Computed values

r2SCAN gives FeB-type TiSi [Pnma] an electronic DOS in a window of about ±0.2 eV centered on the Fermi energy of 0.280 states/eV per atom.
PBE predicts that the (001) face of orthorhombic CrGeTe<sub>2</sub> [No. 58] (6.1 Å thick) has an electronic DOS in a window of about ±0.2 eV centered on the Fermi energy of 0.473 states/eV per atom, a degree of spin polarisation around E<sub>F</sub> of 72.38 % and a largest atomic spin magnetic moment of 3.486 μ_B.
PBEsol gives a (111)-cut slab of NiAs<sub>2</sub> (~10 Å thick, outermost As replaced by Bi) an electronic DOS in a window of about ±0.2 eV centered on the Fermi energy of 0.658 states/eV per atom.
WC predicts that the (11-20) surface of Ti2CN [R-3m] (7.5 Å film) has an electronic DOS in a window of about ±0.2 eV centered on the Fermi energy of 0.335 states/eV per atom.
PBE predicts that the (111) surface of Fe3Si [Pm-3m] (8.3 Å film) has an electronic DOS in a window of about ±0.2 eV centered on the Fermi energy of 0.667 states/eV per atom, a degree of spin polarisation around E<sub>F</sub> of -46.88 % and a largest atomic spin magnetic moment of 2.278 μ_B.
LDA gives the (11-20) face of hexagonal Ca<sub>2</sub>Y<sub>2</sub>CAs<sub>2</sub> [No. 187] (6.2 Å thick) an electronic DOS in a window of about ±0.2 eV centered on the Fermi energy of 0.691 states/eV per atom.
PBEsol predicts that the (100) face of monoclinic PtCu [No. 12] (14.6 Å thick) has an electronic DOS in a window of about ±0.2 eV centered on the Fermi energy of 0.840 states/eV per atom.
PBE predicts that the (100) face of orthorhombic HfTiN [No. 31] (7.9 Å thick) has an electronic DOS in a window of about ±0.2 eV centered on the Fermi energy of 0.847 states/eV per atom.